Calculated properties

| crystal | system | method | remark | result |
|---|---|---|---|---|
| clean (10-10) surface of wurtzite ZnO | O atom (in ClMoO2; bonded to Mo, and to Zn of the surface) of the adsorbed product of the step MoO2Cl2 → MoO2Cl* + Cl*, adsorbed at a surface density of 0.75 × 10¹⁴ per cm² | r2SCAN+rVV10 | the product may have lower forms | length of the O–Mo bond 1.75 Å; d(O–Zn_surf) 1.99 Å; height above the topmost non-hydrogen atom of the adsorbate-free surface 1.6 Å |
| hydroxylated monoclinic ZrO2(-111), with 4.5 bridging OH per nm² | O atom (bonded to Mo; accepting an H bond from O) of intact adsorbed MoO2Cl2, coverage 0.75 per nm² | r2SCAN+rVV10 | a bond of the surface opens | length of the O–Mo bond 1.70 Å; H···acceptor distance of the hydrogen bond accepted from O 1.90 Å; height above the topmost non-hydrogen atom of the adsorbate-free surface 1.2 Å |
| bare, unpassivated amorphous InGaZnO4 | O atom (in ClMoO2; bonded to Mo, and to Ga of the surface) of reacted MoO2Cl2 (split into ClMoO2 (on Ga and O) and Cl (on Zn)), adsorbed at a surface density of 0.86 × 10¹⁴ per cm² | r2SCAN+rVV10 | one small patch, and a learned potential made the glass; other products may be lower | length of the O–Mo bond 1.78 Å; d(O–Ga_surf) 1.89 Å; height above the topmost non-hydrogen atom of the adsorbate-free surface -0.3 Å |